Formula & Symmetry & Theory & Unscreened Drude ħω_p [eV] & Position of the lowest plasmon resonance [eV] & −ε′/ε″ (633 nm) & Solar absorptance at zero transmittance [%] & T_lum (film thickness 10 nm) [%] & Mean imaginary dielectric constant ε₂ due to interband transitions at wavelengths of 800 to 2500 nm \\
\hline
cubic YMgPdPt & #216 & r²SCAN & 6.06 & 11.63 & 1.1 & 28 & 47 & 36 \\